Computed values

At the hybrid DFT (HSE06) level, orthorhombic CsRbNa2Zr2O6 (Amm2, orthorhombic) shows an electron effective mass of 0.51 electron masses.
At the mTASK level, trigonal NaPtO6I (P312, trigonal) shows an electron effective mass of 1.87 electron masses.
According to SCAN+rVV10, rhombohedral RbNa4AuP2 (R-3m, rhombohedral) has an electron effective mass of 0.54 electron masses.
At the WC level, tetragonal BeZnSi2P4 (I-4, tetragonal) (remark: doubtful) shows an electron effective mass of 0.30 electron masses.
At the r2SCAN+D4 level, tetragonal CsRbCa2AsSb (P4mm, tetragonal) shows an electron effective mass of 0.26 electron masses.
According to DFT-PBEsol, YGaF6 (Fm-3m) has an electron effective mass of 0.61 electron masses.
According to DFT (r2SCAN), Ag2BaGeCl6 (R3) has an electron effective mass of 0.92 electron masses.
At the r2SCAN+SOC level, CsTlCu2Br2Cl2 (C2) shows an electron effective mass of 0.94 electron masses.
According to DFT (r2SCAN), Be2Si2P3Sb (C2) has an electron effective mass of 0.29 electron masses.
At the DFT-PBEsol level, MgGeTe2 (R-3m) (remark: doubtful: the gap is so narrow that the bands may be inverted) shows an electron effective mass of 0.19 electron masses.
At the r2SCAN+D3(BJ)-ATM level, tetragonal Ti2SiGeO8 (I-4m2, tetragonal) shows an electron effective mass of 3.60 electron masses.
At the DFT-PBEsol level, PoAlGaS4 (I-4) shows an electron effective mass of 0.35 electron masses.
According to vdW-DF-C09, monoclinic SrPbCdO2Br2 (Cm, monoclinic) has an electron effective mass of 0.70 electron masses.
At the r2SCAN+D3(BJ) level, rhombohedral InGaAl3P5 (R3m, rhombohedral) shows an electron effective mass of 0.36 electron masses.
According to PBEsol+D3, monoclinic AgCu3O2 (P2, monoclinic) (remark: doubtful: the gap is so narrow that the bands may be inverted) has an electron effective mass of 0.93 electron masses.
At the mTASK level, tetragonal Na2Li2SSe (P4mm, tetragonal) (remark: doubtful) shows an electron effective mass of 0.65 electron masses.
According to DFT-PBEsol, rhombohedral Al5P3Sb2 (R3m, rhombohedral) (remark: doubtful: the gap is so narrow that the bands may be inverted) has an electron effective mass of 0.34 electron masses.
At the SCAN level, tetragonal Al5P4As (I-4m2, tetragonal) (remark: doubtful) shows an electron effective mass of 0.34 electron masses.
At the DFT-PBEsol level, trigonal BaPtWO6 (P312, trigonal) (remark: doubtful) shows an electron effective mass of 2.38 electron masses.
At the r2SCAN+rVV10 level, trigonal GeSc4STe6 (P-3m1, trigonal) (remark: doubtful: the gap is so narrow that the bands may be inverted) shows an electron effective mass of 0.80 electron masses.
According to vdW-DF-C09, BaSrCdB2O6 (Cm) has an electron effective mass of 0.45 electron masses.
At the DFT (LDA) level, rhombohedral SrSnF6 (R-3, rhombohedral) shows an electron effective mass of 0.61 electron masses.
At the DFT (r2SCAN) level, orthorhombic Mg5Hg2S6Se (Imm2, orthorhombic) shows an electron effective mass of 0.29 electron masses.
At the HISS level, rhombohedral NaFe2IO6 (R3, rhombohedral) shows an electron effective mass of 8.26 electron masses.